compound & system & theory & remark & result \\
\hline
NiSi(111) slab with one As atom substituted at the Ni site 0.5 Å below its Ni/Si-terminated surface & b < a < c setting, As relaxes off-site & BEEF-vdW on rescaled rev-vdW-DF2 geometries & the same calculation in rev-vdW-DF2 missed its lab check on pure metals & substitution energy (As taken from gaseous AsH3 minus 3/2 H2, Ni returned to ferromagnetic solid Ni) 0.02 eV \\
B replacing one Ni atom at a depth of 3.8 Å in Ni-terminated δ-Ni$_{2}$Si(100) & b < a < c setting, B relaxes off-site & r²SCAN+rVV10 on rescaled rev-vdW-DF2 geometries & the same calculation in rev-vdW-DF2 missed its lab check on pure metals; the clean slab may be magnetic & substitution energy (B taken from gaseous BH3 minus 3/2 H2, Ni returned to ferromagnetic solid Ni) 0.19 eV \\
Si-terminated tetragonal MoSi$_{2}$(112) with one Mo atom 3.1 Å below the surface replaced by Pt & - & rev-vdW-DF2 & this method missed its lab check on pure metals & substitution energy (Pt taken from solid Pt, Mo returned to solid Mo) 0.91 eV; segregation energy (from the like site 5.0 Å deep, negative if this site is favored) -0.38 eV \\
P in place of one Al atom 1.1 Å below the Al-terminated Al3Ti(110) surface & - & RPBE on rescaled rev-vdW-DF2 geometries & the same calculation in rev-vdW-DF2 missed its lab check on pure metals & substitution energy (P taken from gaseous PH3 minus 3/2 H2, Al returned to solid Al) -0.24 eV; segregation energy (from the like site 4.0 Å deep, negative if this site is favored) 0.22 eV \\
Si-terminated C54-TiSi$_{2}$(111) slab with one Ti-for-Si substitution in its top atomic layer & cell edges a₀ < b₀ < c₀, Ti sits off the site in the optimized structure & r²SCAN+rVV10 on rescaled rev-vdW-DF2 geometries & the same calculation in rev-vdW-DF2 missed its lab check on pure metals; the clean surface is partly reconstructed & substitution energy (Ti taken from solid Ti, Si returned to solid Si) 0.94 eV; segregation energy (from the like site 4.4 Å deep, negative if this site is favored) 0.18 eV \\
one nickel atom incorporated on the iridium sublattice of IrSi at 0.6 Å below the silicon-terminated (011) face & axes chosen so that b < a < c & rev-vdW-DF2 & this method missed its lab check on pure metals & substitution energy (Ni taken from ferromagnetic solid Ni, Ir returned to solid Ir) -0.04 eV; segregation energy (from the like site 3.5 Å deep, negative if this site is favored) -0.04 eV \\
I in place of one N atom in the top plane of the N-terminated ε-TaN(10-11) surface & I relaxes off the site & RPBE on rescaled rev-vdW-DF2 geometries & the same calculation in rev-vdW-DF2 missed its lab check on pure metals; metastable, as the impurity lies lower away from the site & substitution energy (I taken from gaseous HI minus ½ H2, N returned to gaseous NH3 minus 3/2 H2) -0.30 eV; segregation energy (from the like site 4.8 Å deep, negative if this site is favored) -10.71 eV \\
one Al dopant at a first-layer Ir lattice site of the Ir(111) slab & - & RPBE on rescaled rev-vdW-DF2 geometries & the same calculation in rev-vdW-DF2 missed its lab check on pure metals & substitution energy (Al taken from solid Al, Ir returned to solid Ir) -1.69 eV; segregation energy (from the like site 4.4 Å deep, negative if this site is favored) -0.37 eV \\
one S atom filling a monovacancy 4.3 Å beneath the Rh(111) surface & - & rev-vdW-DF2 & this method missed its lab check on pure metals & substitution energy (S taken from gaseous H2S minus H2, Rh returned to solid Rh) 1.02 eV \\
Sn in place of one Ta atom 1.3 Å below the Al-terminated Al3Ta(110) surface & Sn relaxes off the site & r²SCAN+rVV10 on rescaled rev-vdW-DF2 geometries & the same calculation in rev-vdW-DF2 missed its lab check on pure metals & substitution energy (Sn taken from solid α-Sn, Ta returned to solid Ta) 2.00 eV; segregation energy (from the like site 4.0 Å deep, negative if this site is favored) -1.22 eV \\
Ta in place of one Ni atom 2.1 Å below the Al/Ni-terminated NiAl(110) surface & - & r²SCAN+rVV10 on rescaled rev-vdW-DF2 geometries & the same calculation in rev-vdW-DF2 missed its lab check on pure metals & substitution energy (Ta taken from solid Ta, Ni returned to ferromagnetic solid Ni) 2.57 eV; segregation energy (from the like site 4.2 Å deep, negative if this site is favored) -0.25 eV \\
one C atom filling a monovacancy 3.0 Å beneath the Mo(100) surface & off-site relaxation of C & RPBE on rescaled rev-vdW-DF2 geometries & the same calculation in rev-vdW-DF2 missed its lab check on pure metals & substitution energy (C taken from gaseous CH4 minus 2 H2, Mo returned to solid Mo) 3.80 eV; segregation energy (from the like site 4.6 Å deep, negative if this site is favored) -0.17 eV \\
one Ir atom filling a monovacancy 4.4 Å beneath the W(110) surface & - & BEEF-vdW on rescaled rev-vdW-DF2 geometries & the same calculation in rev-vdW-DF2 missed its lab check on pure metals & substitution energy (Ir taken from solid Ir, W returned to solid W) 0.72 eV \\
CoAl(110) slab with one O atom substituted at the Al site 4.1 Å below its Al/Co-terminated surface & off-site relaxation of O & r²SCAN+rVV10 on rescaled rev-vdW-DF2 geometries & the same calculation in rev-vdW-DF2 missed its lab check on pure metals; the slab may have a lower magnetic state & substitution energy (O taken from gaseous H2O minus H2, Al returned to solid Al) 4.74 eV \\
ferromagnetic Ni(111) slab with one S-for-Ni substitution 2.0 Å below the surface & - & BEEF-vdW on rescaled rev-vdW-DF2 geometries & the same calculation in rev-vdW-DF2 missed its lab check on pure metals & substitution energy (S taken from gaseous H2S minus H2, Ni returned to ferromagnetic solid Ni) 0.64 eV; segregation energy (from the like site 4.0 Å deep, negative if this site is favored) 0.04 eV \\
Ag substituting for Ti in amorphous Ti$_{38}$B$_{25}$N$_{37}$ & site average & RPBE on r²SCAN geometries & not checked against measurements; a learned potential made the glass & substitution energy (against bulk Ag and bulk Ti) 3.86 eV \\
one Hf atom filling a monovacancy 3.6 Å beneath the Cu(100) surface & - & BEEF-vdW on rescaled rev-vdW-DF2 geometries & the same calculation in rev-vdW-DF2 missed its lab check on pure metals & substitution energy (Hf taken from solid Hf, Cu returned to solid Cu) 0.27 eV; segregation energy (from the like site 5.4 Å deep, negative if this site is favored) 0.08 eV \\
Pt in place of one Rh atom 0.2 Å below the Al/Rh-terminated RhAl(110) surface & - & RPBE on rescaled rev-vdW-DF2 geometries & the same calculation in rev-vdW-DF2 missed its lab check on pure metals & substitution energy (Pt taken from solid Pt, Rh returned to solid Rh) -0.44 eV; segregation energy (from the like site 4.3 Å deep, negative if this site is favored) -0.72 eV \\
Mo_Ti in γ-TiAl(110) (Al termination, site depth 1.3 Å) & (hkl) based on the 4-atom cell & BEEF-vdW on rescaled rev-vdW-DF2 geometries & the same calculation in rev-vdW-DF2 missed its lab check on pure metals & substitution energy (Mo taken from solid Mo, Ti returned to solid Ti) 0.31 eV; segregation energy (from the like site 4.2 Å deep, negative if this site is favored) 0.03 eV \\
one Br-for-Si substitution 0.5 Å deep in tetragonal WSi$_{2}$(112) with Si termination & off-site relaxation of Br & rev-vdW-DF2 & this method missed its lab check on pure metals & substitution energy (Br taken from gaseous HBr minus ½ H2, Si returned to solid Si) -0.58 eV; segregation energy (from the like site 4.4 Å deep, negative if this site is favored) -4.44 eV \\
single S-for-Sc substitution 4.9 Å under the mixed Al–Sc termination of Al$_{3}$Sc(111) & off-site relaxation of S & rev-vdW-DF2 & this method missed its lab check on pure metals & substitution energy (S taken from gaseous H2S minus H2, Sc returned to solid Sc) 2.26 eV \\
CoSi(100) slab with one Cu atom substituted at the Co site 0.9 Å below its Co/Si-terminated surface & - & RPBE on rescaled rev-vdW-DF2 geometries & the same calculation in rev-vdW-DF2 missed its lab check on pure metals; the clean slab may be magnetic & substitution energy (Cu taken from solid Cu, Co returned to ferromagnetic solid Co) 0.86 eV \\
single I-for-Si substitution in the terminating Si plane of NbSi$_{2}$(10$\bar{1}$2) & off-site relaxation of I & RPBE on rescaled rev-vdW-DF2 geometries & the same calculation in rev-vdW-DF2 missed its lab check on pure metals & substitution energy (I taken from gaseous HI minus ½ H2, Si returned to solid Si) -0.75 eV; segregation energy (from the like site 4.1 Å deep, negative if this site is favored) -4.46 eV \\
one Mo atom filling a monovacancy 4.6 Å beneath the Pt(111) surface & - & RPBE on rescaled rev-vdW-DF2 geometries & the same calculation in rev-vdW-DF2 missed its lab check on pure metals & substitution energy (Mo taken from solid Mo, Pt returned to solid Pt) -1.76 eV \\
single P-for-Si substitution 1.9 Å under the mixed Co–Si termination of CoSi$_{2}$(110) & - & rev-vdW-DF2 & this method missed its lab check on pure metals & substitution energy (P taken from gaseous PH3 minus 3/2 H2, Si returned to solid Si) -0.16 eV; segregation energy (from the like site 3.8 Å deep, negative if this site is favored) 0.04 eV \\
one germanium atom incorporated on the nickel sublattice of NiSi$_{2}$ at 0.7 Å below the silicon-terminated (111) face & off-site relaxation of Ge & r²SCAN+rVV10 on rescaled rev-vdW-DF2 geometries & the same calculation in rev-vdW-DF2 missed its lab check on pure metals & substitution energy (Ge taken from solid Ge, Ni returned to ferromagnetic solid Ni) 1.99 eV; segregation energy (from the like site 3.8 Å deep, negative if this site is favored) -2.43 eV \\
one Br atom filling a monovacancy 1.9 Å beneath the Pd(100) surface & off-site relaxation of Br & rev-vdW-DF2 & this method missed its lab check on pure metals; metastable, as the impurity lies over 1 eV lower away from the site & substitution energy (Br taken from gaseous HBr minus ½ H2, Pd returned to solid Pd) 1.07 eV; segregation energy (from the like site 3.9 Å deep, negative if this site is favored) -0.25 eV \\
one Mg atom filling a monovacancy 4.2 Å beneath the Ru(0001) surface & - & BEEF-vdW on rescaled rev-vdW-DF2 geometries & the same calculation in rev-vdW-DF2 missed its lab check on pure metals & substitution energy (Mg taken from solid Mg, Ru returned to solid Ru) 0.57 eV \\
Ge in place of one Si atom in the top plane of the Si-terminated MnP-type RhSi(011) surface & axes chosen so that b < a < c & r²SCAN+rVV10 on rescaled rev-vdW-DF2 geometries & the same calculation in rev-vdW-DF2 missed its lab check on pure metals & substitution energy (Ge taken from solid Ge, Si returned to solid Si) 0.21 eV; segregation energy (from the like site 4.2 Å deep, negative if this site is favored) -0.43 eV \\